Calculated properties

1. AlSnF5 [#71]: HSE06 D_calc 3.802 g/cc, nearest-neighbor distance averaged over all atoms 1.880 Å, lattice parameter along the a axis 3.744 Å, cell parameter along the b axis 6.858 Å, lattice parameter c 8.188 Å, Sn-site bond length averaged over the 2 nearest neighbours 2.325 Å
2. ZrCdAg2S4 [#121], ε_biax = -0.5% in the (100) plane: mBEEF total energy per atom referenced to zero strain 0.228 meV per atom, average in-plane normal stress (+ tensile, − compressive) -0.203 GPa
3. MoTi2In [#123]: PET-OMat-S (machine-learned potential) average volume per atom 17.7 Å3/atom
4. Ba2LaTaO6 [C2/m], -2% biaxial strain in the (001) plane: r²SCAN average volume per atom 15.9 Å3/atom
5. Al4In2AsP3Sb2 [#5]: PBEsol average volume per atom 25.0 Å3/atom
6. Ag2SOH2 [#31]: HSE06 theoretical Eg 1.87 eV
7. ordered Mg0.5Zn0.5O [#26]: r²SCAN formation energy from the elements -2.25 eV/atom
8. Zr3Ge [#221], with the lattice vectors of Ti3Ge: HSE06 theoretical Eg 0.00 eV; vs expt.: unstrained Zr3Ge (tP32 (Ti3P), P42/n): band gap 0 eV (a metal, no gap)
9. C2H6Zn [#14]: r²SCAN+D3(BJ) (remark: doubtful: two programs disagree under rVV10) average volume per atom 9.3 Å3/atom
10. La2PdSi [Amm2]: HISS+SOC theoretical Eg 0.00 eV
11. ordered CGe0.5Si4.5 [#156]: PBEsol bulk modulus K 103 GPa
12. SnTi3O8 [#215]: rigid-ion Morse (force field) (remark: without LO-TO splitting) top zone-centre optical mode 953 1/cm
13. RhIrMg4Ge2 [#187]: optB88-vdW mean density of states in a window of roughly ±0.2 eV centred on EF 0.332 states/eV per atom
14. Ga2AlN3 [I-4m2], +1.6% uniaxial strain along [110], other dimensions held: r²SCAN nearest-neighbor distance averaged over all atoms 1.931 Å, shortest N nearest-neighbour distance 1.905 Å, longest center-to-vertex distance in the N coordination polyhedron 1.963 Å
15. Ca4N2ClI [#187], 8 GPa: PBEsol (remark: without LO-TO splitting) top zone-centre optical mode 534 1/cm
16. GaCuRhTi [#216]: PET-OMat-S (machine-learned potential) lowest ω_opt(Γ) (< 0 if imaginary) 103.6 1/cm